First-principles data

transition-state theory on rev-vdW-DF2//r²SCAN+rVV10 predicts that MoCl5 adsorbed on dehydrated amorphous SiO$_{2}$ with 1.4 free OH groups per nm² and strained, exposed Si atoms (lateral cell area: 1.45 nm²) (remark: not checked against measurements; one patch of a glass that a learned potential made; the slab has a lower form) has an Arrhenius activation energy of molecular desorption at 250 °C of 0.66 eV, a base-10 logarithm of the rate constant for desorption of the intact molecule in s⁻¹ at 150 °C of 10.3, a base-10 logarithm of the rate constant for desorption of the intact molecule in s⁻¹ at 250 °C of 11.8 and a base-10 logarithm of the rate constant for desorption of the intact molecule in s⁻¹ at 350 °C of 12.8.